DFT results

When In2Al5P5As2 (space group R3m) is calculated with DFT-PBEsol, the mean electron mass is 0.36 m_e. We ran r²SCAN+D3(BJ) on C6H2B2Cl2Se4 (space group P-1) (at 2 GPa) and found that its mean electron mass is 1.06 m_e. When SrReF6 (space group R-3) is calculated with vdW-DF (remark: doubtful), the mean electron mass is 3.93 m_e. When YH3 (space group Pmmn) is calculated with hybrid DFT (HSE06), the mean electron mass is 0.43 m_e. When C3H3IN2O3 (space group P2_1/m) is calculated with rVV10 (remark: doubtful), the mean electron mass is 6.20 m_e. We ran r²SCAN+rVV10 on ScSb3Se4Te2 (space group Cm) (-2% uniaxial strain along [010]) and found that its mean electron mass is 0.31 m_e. When cubic monocalcium silicate perovskite (-0.75% biaxial strain in the (001) plane) is calculated with DFT (r2SCAN), the mean electron mass is 0.39 m_e. We ran r²SCAN+D3(BJ) on C6H12N2PdS4 (space group P-1) (remark: doubtful) and found that its mean electron mass is 4.72 m_e.